trimethylsilyl-passivated SiO2 (101) surface (α-cristobalite model) with 2.4 ≡Si-O-SiMe3 and 2.4 OH per nm², etch step (*O)Si(CH3)3 + HI(g) → (*O)SiI(CH3)2 + CH4(g) (HI replacing CH3), 1.63 nm² surface cell | ωB97M-V//r²SCAN+rVV10 with a CCSD(T) cluster correction (remark: r2SCAN+rVV10 missed its lab check on barriers) | activation energy from the adsorbed state 1.52 eV | transition-state energy relative to the separated reactants 1.34 eV | transition-state energy relative to the adsorbed products 2.56 eV | max_(i<j) (Ej − Ei) along the reaction path, including desorption 1.52 eV
H-covered Si(001)-2×1 with unrebonded SB steps, reaction SiHCl(g) + H* → SiH2Cl* (insertion in a surface bond) at a surface Si atom at a step's edge, 4.73 nm² cell | r²SCAN+rVV10 (remark: not checked against measurements) | activation energy from the adsorbed state 0.15 eV | transition-state energy relative to the separated reactants -0.67 eV | barrier for the reverse reaction 1.74 eV